Task: estimate the PET-OMAD-S (machine-learned potential) result for SrPt2ZnIn (I-4m2).
Answer: lowest Γ-point phonon frequency excluding acoustic modes (imaginary reported as negative) 73.03 cm-1